Task: estimate the r2SCAN+U result for FeOsO4 in I4_1md, No. 109.
Answer: EFG tensor eigenvalue Vzz for Fe -4.24 ×10²¹ V/m² and EFG asymmetry parameter η at the Fe site 0.36

Q: What does r²SCAN give for BaSr2Ca10 in Fmmm, No. 69?
A: The EFG tensor eigenvalue Vzz for Ba is 1.34 ×10²¹ V/m², the EFG asymmetry parameter η at the Ba site is 0.71, the absolute value of the nuclear quadrupole coupling constant of barium is 7.66 MHz, the highest NQR transition frequency for Ba is 4.14 MHz, the EFG tensor eigenvalue Vzz for Sr is 2.76 ×10²¹ V/m² and the EFG asymmetry parameter η at the Sr site is 0.66.

Task: estimate the r²SCAN result for CaCoGa3 in C2/m, No. 12.
Answer: EFG tensor eigenvalue Vzz for Ca -1.63 ×10²¹ V/m², EFG asymmetry parameter η at the Ca site 0.85, absolute value of the nuclear quadrupole coupling constant of calcium 1.61 MHz, highest NQR transition frequency for Ca 0.317 MHz, EFG tensor eigenvalue Vzz for Co 1.39 ×10²¹ V/m² and EFG asymmetry parameter η at the Co site 0.48

Task: estimate the r²SCAN result for Pd5GaSb in P4/mmm, No. 123.
Answer: EFG tensor eigenvalue Vzz for Ga -0.96 ×10²¹ V/m², EFG asymmetry parameter η at the Ga site 0.00, absolute value of the nuclear quadrupole coupling constant of gallium 3.99 MHz, highest NQR transition frequency for Ga 1.99 MHz, EFG tensor eigenvalue Vzz for Sb -7.46 ×10²¹ V/m² and EFG asymmetry parameter η at the Sb site 0.00

Task: estimate the r2SCAN+rVV10 result for C8H5FeNO2S in P-1, No. 2.
Answer: EFG tensor eigenvalue Vzz for S 21.1 ×10²¹ V/m², EFG asymmetry parameter η at the S site 0.88, absolute value of the nuclear quadrupole coupling constant of sulfur 35.4 MHz and highest NQR transition frequency for S 19.8 MHz

Task: estimate the r²SCAN result for BiTa2O6F in Imma.
Answer: EFG tensor eigenvalue Vzz for Bi 17.3 ×10²¹ V/m², EFG asymmetry parameter η at the Bi site 0.85, absolute value of the nuclear quadrupole coupling constant of bismuth 177 MHz, highest NQR transition frequency for Bi 27.7 MHz, EFG tensor eigenvalue Vzz for F 5.83 ×10²¹ V/m² and EFG asymmetry parameter η at the F site 0.91

Q: What does r²SCAN give for ordered V3Sn0.5Ge0.5 in Amm2, No. 38?
A: The EFG tensor eigenvalue Vzz for Sn is 0.90 ×10²¹ V/m², the EFG asymmetry parameter η at the Sn site is 0.30, the EFG tensor eigenvalue Vzz for Ge is -1.95 ×10²¹ V/m², the EFG asymmetry parameter η at the Ge site is 0.34, the absolute value of the nuclear quadrupole coupling constant of germanium is 9.26 MHz and the highest NQR transition frequency for Ge is 1.53 MHz.

Task: estimate the r²SCAN result for Ti4NbB6 in Cmmm.
Answer: EFG tensor eigenvalue Vzz for Nb 4.93 ×10²¹ V/m², EFG asymmetry parameter η at the Nb site 0.12, absolute value of the nuclear quadrupole coupling constant of niobium 38.1 MHz and highest NQR transition frequency for Nb 6.35 MHz

Q: What does r²SCAN give for ScCu4Al in F-43m?
A: The EFG tensor eigenvalue Vzz for Sc is 0.00 ×10²¹ V/m², the EFG tensor eigenvalue Vzz for Cu is -5.76 ×10²¹ V/m², the EFG asymmetry parameter η at the Cu site is 0.00, the absolute value of the nuclear quadrupole coupling constant of copper is 30.6 MHz, the highest NQR transition frequency for Cu is 15.3 MHz and the EFG tensor eigenvalue Vzz for Al is 0.00 ×10²¹ V/m².

Q: What does r2SCAN+rVV10 give for Hg2SnF6 in P-1, No. 2?
A: The EFG tensor eigenvalue Vzz for Sn is 10.9 ×10²¹ V/m² and the EFG asymmetry parameter η at the Sn site is 0.41.

Task: estimate the r²SCAN result for Sc6GeP2Se3 in C2/m, No. 12.
Answer: EFG tensor eigenvalue Vzz for Ge 0.32 ×10²¹ V/m², EFG asymmetry parameter η at the Ge site 0.96, absolute value of the nuclear quadrupole coupling constant of germanium 1.51 MHz, highest NQR transition frequency for Ge 0.232 MHz, EFG tensor eigenvalue Vzz for P -0.16 ×10²¹ V/m² and EFG asymmetry parameter η at the P site 0.83

Task: estimate the r²SCAN result for CsNpO4 in P21/c.
Answer: EFG tensor eigenvalue Vzz for Cs -5.88 ×10²¹ V/m², EFG asymmetry parameter η at the Cs site 0.86, absolute value of the nuclear quadrupole coupling constant of cesium 0.488 MHz and highest NQR transition frequency for Cs 0.096 MHz

Q: What does r²SCAN give for L12 ZrPt3 in Pm-3m, No. 221?
A: The EFG tensor eigenvalue Vzz for Zr is 0.00 ×10²¹ V/m².

Q: What does r²SCAN give for LiSrMgSn2 in I-4m2, No. 119?
A: The EFG tensor eigenvalue Vzz for Sn is 9.16 ×10²¹ V/m² and the EFG asymmetry parameter η at the Sn site is 0.16.

Task: estimate the r²SCAN result for Ti4AsPN2 in P-6m2, No. 187.
Answer: EFG tensor eigenvalue Vzz for N -0.14 ×10²¹ V/m², EFG asymmetry parameter η at the N site 0.00, absolute value of the nuclear quadrupole coupling constant of nitrogen 0.071 MHz and highest NQR transition frequency for N 0.053 MHz

Task: estimate the r²SCAN result for NbRhPdPt in I-4m2, No. 119.
Answer: EFG tensor eigenvalue Vzz for Pd -10.4 ×10²¹ V/m², EFG asymmetry parameter η at the Pd site 0.00, absolute value of the nuclear quadrupole coupling constant of palladium 165 MHz and highest NQR transition frequency for Pd 49.6 MHz